Simulation summary

LAK on r²SCAN geometries predicts that a Ga atom (bonded to 4 O; 2.21 Å from the defect) at interstitial H (charge +1; as a hydroxyl; nearest metals Ga at 2.2 Å, Zn at 2.3 Å, Zn at 2.4 Å, In at 3.1 Å and Ga at 3.1 Å) in amorphous InGaZnO4 of low density (4.75 g/cm³) (remark: such values missed their lab check; a learned potential made the glass; includes a lasting rearrangement of the glass) has a C_Q(⁷¹Ga) of 19.9 MHz.
HSE06 on r²SCAN geometries predicts that a Ga atom (bonded to 5 O; 2.84 Å from the defect) at interstitial H (charge +1; as a hydroxyl; nearest metals Ga at 2.3 Å, Ga at 2.3 Å, Ga at 2.8 Å, Ga at 2.8 Å and Ga at 3.2 Å) in am-Ga2O3 (remark: such values missed their lab check; a learned potential made the glass) has a C_Q(⁷¹Ga) of -12.2 MHz.